Computed values

Within HISS, a Si vacancy near the interface of nitrided SiO2 on Si0.75Ge0.25(110) strained to Si (z = 8.5 Å into Si0.75Ge0.25, with z = 0 at interface 1, site surrounded by 3 Ge and 1 Si nearest neighbours) (remark: one site in one model; the same calculation in HSE06 missed its lab check) is found to have an ε(+1/0) − E_VBM, Si0.75Ge0.25 of 0.15 eV, an ε(0/-1) − E_VBM, Si0.75Ge0.25 of 0.71 eV and an ε(-1/-2) − E_VBM, Si0.75Ge0.25 of 1.14 eV.